HSE06 run on alpha-quartz silica, N on the O site (N_O), in its lowest form at each charge (remark: energies and stresses disagree on it; not checked against measurements) finished: pressure coefficient of the transition level's height above the valence band (0/-1) = 8 meV/GPa, pressure coefficient of the transition level's depth below the conduction band (0/-1) = 97 meV/GPa
LAK + Landauer transport run on H at the Σ7 (0001) twist grain boundary in hcp Ru, interstitial, 0.75 solute atoms per nm² (remark: the same calculation in r2SCAN missed its lab check on pure metals' clean boundaries; may not be converged) finished: specific resistance added to the clean boundary's = 0.002 fΩ m², specific resistance = 0.636 fΩ m², mean electron reflection probability = 51.8 %, Landauer conductance per area = 0.8157 ×10¹⁵ S/m²
ωB97X-D3(BJ) run on TaF5 + SiCl4 → TaClF4 + SiCl3F (gas-phase ligand exchange) finished: Ta-Cl distance (new bond in the first product) = 2.27 Å, Ta-Cl Mayer bond order (new bond in the first product) = 1.19, Hirshfeld charge on the Ta in the first product = 0.93 e, Si-F distance (new bond in the second product) = 1.58 Å, Si-F Mayer bond order (new bond in the second product) = 1.18, Hirshfeld charge on the Si in the second product = 0.42 e
r2SCAN+rVV10 run on amorphous MoO3 with 4.1 OH per nm² (a model of molybdenum's native oxide), butanethiol adsorbed, 1.46 nm² cell (remark: one patch of a glass that a learned potential made) finished: change in the cell's dipole moment on adsorption (positive if its positive end points outward) = 0.17 e Å, zero-point correction to the adsorption energy = 0.05 eV, harmonic entropy of adsorption (250 °C, 1 bar) = -183 J/(mol K)
PBE0-D3(BJ)//ωB97X-D3(BJ) run on product complex of the gas-phase ligand exchange Al(CH3)2Cl + AlCl3 → Al(CH3)Cl2 + Al(CH3)Cl2, singlet (remark: not checked against measurements) finished: enthalpy at 298 K relative to the separated reactants = -151.5 kJ/mol
ωB97M-V//ωB97X-D3(BJ) run on gaseous AlMe(tBu), name: (tert-butyl)(methyl)aluminium finished: change in the cation's energy on relaxing from the neutral's geometry = -0.78 eV, change in the anion's energy on relaxing from the neutral's geometry = -0.27 eV
optB88-vdW//rev-vdW-DF2 run on reaction Rh(cyclo[CH2CHCHCHCHCH])(EtCp)* → Rh(EtCp)* + cyclo[CH2CHCHCHCHCH]* on Rh(211) (remark: this method puts whole depositions too far uphill; a bond is so stretched that an adsorbate may be little more than its pieces) finished: reaction energy (each species adsorbed separately) = -0.45 eV
LC-ωPBE-D3(BJ)/SMD//B3LYP-D4 run on attack by the O atom of aqueous NH2OH on SiO2 (modeled by the SiF3-OSi(OH)3 cluster) with rupture of the Si–O bond, 3 further explicit waters, etchant at 1 mol/L, an alternative to the lowest path found, associative path (remark: this method missed its lab check) finished: Gibbs energy barrier at 25 °C (largest rise from the reactants or any minimum reached first) = 50.2 kJ/mol